Q: What does r²SCAN give for hexagonal Ag1 Cu1 Ga2 O4 [P-6m2]?
A: The minimum site-exchange energy of two unlike atoms is 0.31 eV.

Q: What does r²SCAN give for VW4Ge2Si [I4/mcm]?
A: The ΔHf is -0.08 eV per atom.

Task: estimate the r²SCAN result for triclinic B3 Gd2 Li1 O10 Si1 [P-1].
Answer: ΔHf -3.09 eV per atom

Task: estimate the r²SCAN result for hexagonal Ca1 Hf1 N2 [P63/mmc].
Answer: ΔHf -1.81 eV per atom

Task: estimate the the study of adsorption in HSE06+D4 (starting from r2SCAN's structures) result for a tetragonal Cu1 Ni3 Zn4(101) slab [I4/mmm] (slab: large).
Answer: H* adsorption energy ΔE_ads (hybrid DFT, HSE06+D4) -0.78 eV, adsorption energy E_ads of CH3 calculated using HSE06 with the D4 dispersion correction 0.37 eV and ΔΔE_ads(H − CH3) with the D4-corrected HSE06 hybrid functional -1.15 eV

Task: estimate the r²SCAN result for the (0001) surface of Li24CuZn7P4 [P3m1].
Answer: r2SCAN E_ads(N2, molecular) -0.99 eV

Q: What does r²SCAN give for rhombohedral N7 Sc7 Ta2 [R3m]?
A: The volume is 12.4 Å³ per atom.

Task: estimate the HSE06 result for CrV3O9 [C2/c].
Answer: computed direct gap Eg^dir 3.24 eV